First-principles data

- InGaZnO₄ in the amorphous phase, In atom (bonded to 6 O; to 5 O without the defect; 3.73 Å from the defect) at interstitial H (charge +1; as a hydroxyl; nearest metals Ga at 2.4 Å, Zn at 2.4 Å, Zn at 2.5 Å, Zn at 2.8 Å and Ga at 2.9 Å): r²SCAN (remark: not checked against measurements; a learned potential made the glass; without the cell's charged background, about 0.2 eV higher per unit of positive charge; with the core hole its sign may differ) In 1s binding energy shift in the initial-state approximation, relative to the In mean in the pristine film -0.12 eV, In 1s BE shift (initial state only, same atom, defective minus pristine) 0.22 eV